Calculated properties

At the DFT-PBE level, In5Ga3O12 in #1 shows a lattice constant a of 5.373 Å, a cell parameter along the b axis of 5.486 Å, a unit cell dimension c of 7.862 Å, a crystallographic density D_x of 6.989 g/cc, a nearest-neighbor distance averaged over all atoms of 2.040 Å and a shortest bond length from In to its first coordination sphere of 2.137 Å.

At the DFT (LDA) level, Mg2SSe in #123 (+0.75% [110] uniaxial strain) shows a direction-averaged hole mass m_h (harmonic mean) of 0.399 m₀.